First-principles data

When Mg$_{6}$IrRh$_{2}$Cu$_{3}$ [C2/m, No. 12] (under an applied pressure of 3 GPa) is calculated with PET-OMAD-S (machine-learned potential), the softest optical mode frequency at q = 0 (negative if unstable) is 48.30 cm^-1.